First-principles data

GdYPt$_{2}$In in P4$_{2}$/mnm, #136 was studied in r²SCAN, where its maximum local magnetic moment equals 7.05 Bohr magnetons, its magnetization equals 0.76 T, its Fermi-level spin polarization magnitude equals 1 % and its FM stabilisation energy against the most favourable competing order equals 5 meV per magnetic atom.